Task: estimate the DFT (PBEsol) result for a neutral Au vacancy (site 2 of 4) in AuAg₂ [#8] (calculated in a cell of 36 atoms).
Answer: mean outward shift of the defect site's first shell of neighbours -0.043 Å and largest shift of a host atom 0.047 Å

Task: estimate the DFT (PBEsol) result for a neutral O vacancy (next to 2 Mg and 2 Zn) in MgZn₂O₃ [#119] (calculated in a cell of 30 atoms).
Answer: mean outward shift of the defect site's first shell of neighbours -0.107 Å and largest shift of a host atom 0.264 Å

Task: estimate the DFT (PBE) result for a neutral Si vacancy (next to 5 Si and 5 Ti) in Ti₂GeSi₃ [#5] (calculated in a cell of 36 atoms).
Answer: mean outward shift of the defect site's first shell of neighbours -0.011 Å and largest shift of a host atom 0.132 Å

Task: estimate the DFT (r2SCAN) result for a neutral O vacancy (5-fold site) in K₃TaO₈ [#121] (calculated in a cell of 24 atoms).
Answer: mean outward shift of the defect site's first shell of neighbours -0.615 Å and largest shift of a host atom 0.615 Å

Task: estimate the DFT (PBE) result for a neutral In-on-Sc antisite (site 3 of 3) in Sc6InN7 [Immm] (28-atom cell).
Answer: mean outward shift of the defect site's first shell of neighbours 0.059 Å and largest shift of a host atom 0.082 Å

Task: estimate the DFT (PBEsol) result for a neutral Mg vacancy (site 2 of 4) in Mg₄SnGeSi₂N₈ [#1] (calculated in a cell of 32 atoms).
Answer: mean outward shift of the defect site's first shell of neighbours 0.090 Å and largest shift of a host atom 0.217 Å

Task: estimate the r2SCAN+D3(BJ) result for a neutral Br-on-Pt antisite in PtPBr [P3m1] (27-atom cell).
Answer: mean outward shift of the defect site's first shell of neighbours 0.551 Å and largest shift of a host atom 0.574 Å

Q: What does DFT (r2SCAN) give for a neutral P vacancy (site 2 of 5) in Ta₂Nb₄AsP₅ [#8] (calculated in a cell of 36 atoms)?
A: The mean outward shift of the defect site's first shell of neighbours is 0.019 Å and the largest shift of a host atom is 0.056 Å.